Task: estimate the r2SCAN result for a (2 0 1̄)-oriented surface of La₂O₂(SO₄) (lanthanum oxysulfate) [C2/c] (terminated by 2 O, with O beneath).
Answer: outer atoms move out from slab middle (O) -0.01 Å

Task: estimate the PBE0 result for Y_Hf–Sr_Hf in HfO₂ (hafnium oxide) [Pca2₁].
Answer: binding energy (positive if they attract) (Sr_Hf(0) + Y_Hf(-1) → Sr_Hf–Y_Hf(-1)) 0.19 eV and binding energy (positive if they attract) (Sr_Hf(-2) + Y_Hf(-1) → Sr_Hf–Y_Hf(-3)) -0.31 eV

Q: What does r2SCAN give for the (010) surface of α-Cu3V2O8 [P-1] (ending in O (out of VO2) over VO (out of VO2) and CuO)?
A: The calculated gap at face is 0.78 eV.

Q: What does r2SCAN with HSE06 band edges give for a Cr_Cu center in 2H-copper aluminum oxide [P6₃/mmc]?
A: The zero phonon line (electron capture at charge +1) is 2.05 eV, the relaxation energy (electron capture at charge +1) is 0.24 eV, the mean phonon energy (electron capture at charge +1) is 97 meV, the lower bound on the Huang Rhys factor (electron capture at charge +1) is 2.5, the classical barrier to nonradiative capture (electron capture at charge +1) is 3.36 eV and the emission peak if radiative (electron capture at charge +1) is 1.81 eV.

Task: estimate the HSE06 result for a Vac_Cu center in Cu2 S3 Si1 Te1 Zn1 [Cm].
Answer: transition level above valence band (0/-1) 0.11 eV and transition level below conduction band (0/-1) 1.74 eV

Q: What does r2SCAN with HSE06 band edges give for a Li_Sr center in C1 Cl2 N2 Sr2 [C2/m] (remark: further charges may be stable)?
A: The zero phonon line (electron capture at charge 0) is 4.01 eV, the relaxation energy (electron capture at charge 0) is 0.96 eV, the mean phonon energy (electron capture at charge 0) is 53 meV, the lower bound on the Huang Rhys factor (electron capture at charge 0) is 17.9, the classical barrier to nonradiative capture (electron capture at charge 0) is 2.43 eV and the emission peak if radiative (electron capture at charge 0) is 3.05 eV.

Task: estimate the r2SCAN with HSE06 band edges result for interstitial Lu in Lu3AlO6 [Cmc21] (in the growth that favours it most).
Answer: formation energy with Fermi level in mid gap 3.84 eV

Q: What does r2SCAN give for β-lithium aluminide (1 1 0) (LiAl-terminated, with LiAl beneath)?
A: The work function is 4.1 eV.

Task: estimate the r2SCAN+rVV10 result for Cl6 In1 Sc1 [C2].
Answer: layer thickness between outermost nuclei 2.87 Å, layer spacing in the crystal 5.91 Å and shortest contact between layers 3.66 Å

Task: estimate the r2SCAN+rVV10 result for the (100) surface of Ba2As2S5 [Pca21] (ending in S (out of AsS) over As (out of AsS), S, S, Ba2S, As2S, S, Ba2S, S, S, AsS, AsS, S, S, Ba2S, S, As2S, Ba2S, S, S, AsS, AsS and S).
Answer: outer atoms move out from slab middle (S) -0.07 Å

Task: estimate the r2SCAN result for O6 Pb1 Ti2 (1 0 1̄) [C2/m] (O-terminated, with O and Ti beneath, from the bulk band edges).
Answer: electron affinity 6.2 eV

Q: What does r2SCAN give for Ag1 Ti2 (1 0 3) [I4/mmm] (Ag1 Ti2-terminated, with Ag1 Ti2 beneath)?
A: The tensile surface stress averaged over directions is 1.6 N/m.

Task: estimate the RPA+ on r2SCAN's orbitals result for interstitial Ni (Niᵢ) diffusion in zircon-type ZrSiO₄ (charge state 0) (remark: this method missed its lab check).
Answer: migration barrier (along [0 0 1]) 0.03 eV

Task: estimate the r2SCAN result for C4 Rh1 Sc3 (1 1 0) [C2/m] (C-terminated, with Sc, C and Sc beneath).
Answer: work function 3.5 eV

Task: estimate the PBE0 result for Fᵢ–N_O in InGaZnO₄ (IGZO) [P2/m] (ordered alloy) (remark: N_O–F_i can rearrange into a lower defect; F_i can rearrange into a lower defect).
Answer: binding energy (positive if they attract) (N_O(0) + F_i(-1) → N_O–F_i(-1)) -0.05 eV and binding energy (positive if they attract) (N_O(-1) + F_i(-1) → N_O–F_i(-2)) -0.43 eV

Q: What does r2SCAN+rVV10 give for the (20-1) surface of SbSe2 [C2/m] (ending in Se over Se and Sb, from the bulk band edges)?
A: The electron affinity is 4.3 eV.

Q: What does r2SCAN give for Ti1 W5 (1 1 0) [Cmmm] (terminated by half a layer of Ti, with W beneath)?
A: The tensile surface stress averaged over directions is 2.9 N/m.

Q: What does r2SCAN+rVV10 give for a (1 0 0)-oriented surface of InTeCl (indium telluride chloride) [P2₁/c] (TeCl-terminated, with In beneath)?
A: The calculated gap at face is 2.13 eV.

Task: estimate the r2SCAN result for As2 La1 Li3 (011̄2) [P3̄m1] (As-terminated, with Li beneath, from the bulk band edges).
Answer: ionization potential 4.2 eV

Q: What does r2SCAN give for wolframite-type magnesium molybdate (0 0 1) [P2/c] (O-terminated, with O and MgMo beneath, from the bulk band edges)?
A: The electron affinity is 5.2 eV.

Q: What does r2SCAN+U give for a neutral Va_V center in VO₂ (vanadium dioxide) [Pnma] (vanadium-rich environment)?
A: The formation energy is 5.9 eV.

Task: estimate the r2SCAN+rVV10 result for Co1 Ge1 Sr1 [P4/nmm].
Answer: nearest neighbours (Co–Ge) 2.37 Å and nearest neighbours (Sr–Ge) 3.19 Å

Q: What does r2SCAN with HSE06 band edges give for a Vac_Cu center in Cd1 Cu2 S2 Si1 Te2 [Fmm2] (growth conditions giving the lowest defect formation energy)?
A: The formation energy with Fermi level at valence band top (charge 0) is 0.59 eV and the formation energy with Fermi level at valence band top (charge -1) is 0.64 eV.

Q: What does r2SCAN give for a substitutionally disordered alloy of MgₓCu₁₋ₓO (x = 0.938) [Fm3̄m]?
A: The mean sizes of spin moments in atomic spheres (Cu) is 0.68 μB.